First-principles data

Within mBEEF, FeN₄ (P1̄) is found to have a computed energy gap of 0.00 eV.
InSn (P6₃/mmc) was studied in DFT-HSE06, where its computed energy gap equals 0.00 eV. In experiments on InSn (phase not stated), the band gap is 0 eV (a metal, no gap).